Compound & Symmetry & Method & Remark & Electron effective mass m* [m0] \\
\hline
CaHg$_2$CdF$_8$ & I-4m2 & r²SCAN & - & 0.46 \\
NH4Au(SCN)2 & C2/c & r2SCAN+rVV10 & - & 1.10 \\
C$_{12}$H$_{26}$Cl$_2$N$_2$O$_2$ & P-1 & r2SCAN+rVV10 & - & 1.70 \\
FrGaH3 & C2/m & r²SCAN & - & 0.41 \\
KCdAsCl6 & P312 & r2SCAN+rVV10 & - & 1.50 \\
Ca$_3$InP$_3$ & Pnma & r²SCAN & - & 0.36 \\
Cs$_2$AgNpO$_6$ & I4/mmm & r²SCAN & Its Ag is formally divalent, but has no moment here. Opposed spins weren't tried, and may lie lower and have a far wider gap, so this state and its values may be false & 1.40 \\
CuScSnTe$_3$ & Cmcm & r2SCAN+rVV10 & - & 0.42 \\
NaMnGe$_2$Cl$_8$ & P-1 & r2SCAN+U+rVV10 & - & 20.00 \\
Tl$_4$Ce$_3$YS$_8$ & R-3m & r2SCAN+rVV10 & - & 5.60 \\
Ag2CoMnCl6 & R3 & r2SCAN+U & - & 20.00 \\
CeBiBr$_6$ & C2/m & r2SCAN+rVV10 & - & 9.90 \\